DFT results

Compound	Case	Functional	Spin density integrated over the atom's Voronoi cell [electrons]	s-projected spin magnetization within the atom's PAW sphere [electrons]	p-projected spin magnetization within the atom's PAW sphere [electrons]	d contribution to the site's PAW-sphere spin magnetisation [electrons]
m-hafnium oxide	complex of Sn incorporated on the Hf sublattice and interstitial N, charge +2, spin 1/2, about C1 symmetry, nucleus: Hf with 7 O at 2.02 to 2.26 Å and 1 N at 2.94 Å, 2.94 Å from the atom with the most spin	HSE06	0.006	0.001	0.001	0.004